Simulation summary

* Σ13(320) boundary in molybdenum with carbon atoms occupying interstices 1 and 2: PET-MAD (a learned potential) grain boundary segregation energy per defect -1.78 eV, boundary energy γ 0.0921 J m-2, excess volume per unit grain boundary area 0.337 Å
* Σ13(510) grain boundary in Cu with S in hole 1 and its tight atom taken out, in a 2-fold cell: DFT (r2SCAN) grain boundary segregation energy per defect -0.876 eV, excess volume per unit grain boundary area 0.490 Å, specific grain boundary resistance 0.333 fΩ m²
* Σ17(410) grain boundary in Cu with C in hole 3 and its roomy atom taken out: PET-MAD (a learned potential) grain boundary segregation energy per defect -0.0990 eV, boundary energy γ 1.56 J m-2, excess volume per unit grain boundary area 0.907 Å
* Mo Σ13(134) GB with S substituted for Mo at the open site: PET-MAD (a learned potential) grain boundary segregation energy per defect -1.23 eV, boundary energy γ 0.96 J m-2, excess volume per unit grain boundary area 0.709 Å
* Ru(202̄1) GB with C_i at site 1 and C_i at site 2: PET-MAD (a learned potential) grain boundary segregation energy per defect -0.812 eV, boundary energy γ -0.261 J m-2, excess volume per unit grain boundary area 0.431 Å
* (101̄3) grain boundary in ruthenium with sulfur occupying interstice 1 and replacing the host atom at the spacious site: LDA (Quantum ESPRESSO, on a learned potential's structure) grain boundary segregation energy per defect -1.47 eV, boundary energy γ -1.27 J m-2
* Ru(213̄0) GB with O_i at site 1 and O_i at site 2: DFT (r2SCAN) grain boundary segregation energy per defect -2.09 eV, boundary energy γ -0.316 J m-2, excess volume per unit grain boundary area 0.560 Å, specific grain boundary resistance 0.7484 fΩ m²